Simulation summary

With HSE06, we obtain for BaLa2Cu [No. 99] a mean atomic volume of 36.0 Å³/atom.